First-principles data

bare amorphous HfO₂ surface, reaction [C6H6N]* + MoO2Cl2 → Cl* + [C6H6N]MoO2Cl at a full inhibitor layer of aniline (bound by aniline → C6H6N* + H*; 1.7 per nm²), lateral cell area: 1.19 nm² by optB88-vdW//r2SCAN+rVV10 (remark: not checked against measurements; one patch of a glass that a learned potential made) => reaction energy (from the separated reactants to the adsorbed products) -1.04 eV, reaction energy (from the separated reactants to the separated products) -0.18 eV
a-SiO₂ (4.1 Si-CH₃/nm²), reaction Ru(PhEt)(Et-chd) → Ru(PhEt)* + Et-chd (Ru(PhEt)(Et-chd) = (1-ethyl-1,4-cyclohexadiene)(ethylbenzene)ruthenium), lateral cell area: 1.45 nm² by ωB97M-V//r2SCAN+rVV10 (remark: not checked against measurements; may include the release of crowding strain; one patch of a glass that a learned potential made; the slab may have a lower form) => reaction energy (from the separated reactants to the separated products) 2.14 eV
clean Cu(111), reaction MoO2(acac)2 → MoO(acac)2* + O* (MoO2(acac)2 = bis(acetylacetonato)dioxomolybdenum), lateral cell area: 1.48 nm² by optB88-vdW//r2SCAN+rVV10 (remark: not checked against measurements) => reaction energy (from the separated reactants to the adsorbed products) -0.59 eV
bare cubic TaN(100), distorted, reaction C4H12NSi* + NH3 → C4H14N2Si + H* at a full inhibitor layer of bis(dimethylamino)dimethylsilane (bound by SiMe2(NMe2)2 → SiC4H12N* + C2H6N*; 1.3 per nm²), 1.54 nm² cell by RPBE//r2SCAN+rVV10 (remark: r2SCAN+rVV10 missed its lab check on layers' densities and losses; a structure isn't fully relaxed; its electronic state is in doubt; the ideal slab's distortion is peculiar to this cell) => reaction energy (from the separated reactants to the separated products) -0.63 eV
bare WC(0001) with W termination, reaction Hf(NEtMe)4 → C12H31HfN4* + H* (by C-H scission; Hf(NEtMe)4 = tetrakis(ethylmethylamido)hafnium), lateral cell area: 0.88 nm² by rev-vdW-DF2//r2SCAN+rVV10 (remark: not checked against measurements) => reaction energy (from the separated reactants to the adsorbed products, with the surface annealed) -4.18 eV
(2×2)-O/Ru(0001) with 1/4 ML of O at hcp sites, reaction [C4H9S]* + HfCl4 → Cl* + [C4H9S]HfCl3* at a full inhibitor layer of butanethiol (bound by BuSH → C4H9S* + ½ H2; 5.7 per nm²), less one molecule per cell,, lateral cell area: 1.76 nm² by optB88-vdW//r2SCAN+rVV10 (remark: not checked against measurements; the reference layer relaxed to a lower form) => reaction energy (from the separated reactants to the adsorbed products) -0.10 eV, reaction energy (from the separated reactants to the separated products) 1.97 eV
amorphous InGaZnO4 with 6.9 OH per nm², reaction O-H* + MoOCl4 → O-MoOCl3* + HCl, 1.16 nm² cell by r2SCAN+rVV10 (remark: not checked against measurements; one patch of a glass that a learned potential made; other bonds change too; the slab has a lower form) => reaction energy (from the separated reactants to the separated products) -1.57 eV
disordered RuO2 layer on Ru(0001), with 3.8 OH per nm² (a model of ruthenium's native oxide), reaction Ru(chd)(CO)3 → Ru(chd)(CO)2* + CO (Ru(chd)(CO)3 = tricarbonyl(1,3-cyclohexadiene)ruthenium), 1.57 nm² cell by optB88-vdW//r2SCAN+rVV10 (remark: not checked against measurements; its electronic state is in doubt; one patch of a glass that a learned potential made) => reaction energy (from the separated reactants to the separated products, with the surface annealed) -0.25 eV
amorphous MoO₃ surface bearing 4.1 OH groups per square nanometer, a model of the native oxide on Mo metal, reaction O-H* + Ru(EtCp)2 → O-Ru(EtCp)* + EtCpH (Ru(EtCp)2 = bis(ethylcyclopentadienyl)ruthenium) at a full inhibitor layer of 3-hexyne (bound by hexyne + H* → C6H11*; 2.7 per nm²), less one molecule per cell,, lateral cell area: 1.46 nm² by optB88-vdW//r2SCAN+rVV10 (remark: not checked against measurements; one patch of a glass that a learned potential made) => reaction energy (from the separated reactants to the adsorbed products) -0.53 eV
TiN(111), with a full layer of NH in the places of the next N, reaction N-H* + HfCp(NMe2)3 → N-Hf(C5H5)(NMe2)2* + HNMe2 (HfCp(NMe2)3 = (cyclopentadienyl)tris(dimethylamido)hafnium), 0.93 nm² cell by rev-vdW-DF2//r2SCAN+rVV10 (remark: not checked against measurements; the gaseous product is hardly bound there) => reaction energy (from the separated reactants to the adsorbed products) 0.67 eV
Mo(110) with a (2×1) overlayer of 0.5 ML O in threefold hollow sites, reaction Ru(EtCp)2 → Ru(EtCp)* + EtCp* (Ru(EtCp)2 = bis(ethylcyclopentadienyl)ruthenium), lateral cell area: 1.12 nm² by r2SCAN+rVV10 (remark: not checked against measurements) => reaction energy (from the separated reactants to the adsorbed products, with the surface annealed) -0.83 eV
clean Rh(111), reaction MoO2Cl2 → MoO2Cl* + Cl*, lateral cell area: 0.99 nm² by rev-vdW-DF2//r2SCAN+rVV10 (remark: not checked against measurements; its electronic state is in doubt; r2SCAN+rVV10's magnetism here may be an artefact) => reaction energy (from the separated reactants to the adsorbed products, with the surface annealed) -2.60 eV